DFT results

r²SCAN+rVV10 predicts that the reaction Si-H* + MoOCl4 → Si-(MoOCl4·H)* on Si0.5Ge0.5(100)(2×1) at 1 ML H coverage (one H on each dimer atom) (surface cell area 1.22 nm²) (remark: one random arrangement of the alloy) has a dTS(H–Mo) of the bond formed in the reaction of 1.83 angstrom, a dTS(O–Si) of the bond formed in the reaction of 1.72 angstrom, a dTS(Si–H) of the bond cleaved in the reaction of 1.69 angstrom and a lower bound on the imaginary frequency along the reaction coordinate at the transition state of 43 1/cm.